First-principles data

We ran r2SCAN on HSE06 geometries on a Cr substitutional on B in cubic boron nitride (BN) (space group F-43m, cubic) (charge -1, spin 2, about Cs symmetry, nucleus: N with 3 B at 1.50 to 1.51 Å and 1 Cr at 1.84 Å, 1.84 Å from the atom with the most spin) and found that its C_Q(¹⁴N) is -1.65 MHz and its net unpaired spin inside the atomic Voronoi polyhedron is 0.024 electrons. We ran r2SCAN on HSE06 geometries on B on Si's site next to Ge on Si's site in beta-Si3N4 (space group P63/m) (charge 0, spin 1/2, about Cs symmetry, nucleus: N with 1 B at 1.69 Å, 1 Si at 1.81 Å and 1 Ge at 1.89 Å, with the most spin) and found that its C_Q(¹⁴N) is 2.37 MHz and its net unpaired spin inside the atomic Voronoi polyhedron is 0.685 electrons.